DFT results

HSE06 hybrid DFT predicts that Sb on N's site in wurtzite GaN [P63mc] (charge +1, spin 1/2, about C1 symmetry, nucleus: Ga with 4 N at 1.92 to 1.95 Å, 4.98 Å from the atom with the most spin) has a quadrupole coupling eQVzz/h of ⁶⁹Ga of -8.75 MHz, a field-gradient asymmetry η of 0.44, a net spin on the atom (in its Voronoi cell) of 0.006 electrons, a net s spin on the atom (in its PAW sphere) of 0.001 electrons, a net p spin on the atom (in its PAW sphere) of 0.004 electrons and a net d spin on the atom (in its PAW sphere) of 0.002 electrons.